Computed values

bare ruthenium (0001) substrate, band of the twist of CH2 bonded to C and three Ru (mixed with the wag of CH2 bonded to C and three Ru; one mode per cell) at the reacting site before the step Et* + H* → C2H6 (earlier: C2H6 dissociates at a bond to H), 1.0 nm² per periodic cell by PBEsol (remark: not checked against measurements) → per-cell infrared absorption intensity for light polarized normal to the surface 0.0 km/mol
amorphous Ga-Zn oxide (Ga:Zn = 2:1), Ga atom (bonded to 4 O; 3.62 Å from the defect) at an O vacancy (charge +2; the missing O was bonded to 3 Ga; nearest metals Ga at 1.9 Å, Ga at 1.9 Å, Ga at 2.1 Å, Ga at 3.2 Å and Zn at 3.5 Å) by LAK on r2SCAN geometries (remark: such values missed their lab check; a learned potential made the glass; includes a lasting rearrangement of the glass) → NQCC C_Q for Ga-71 36.1 MHz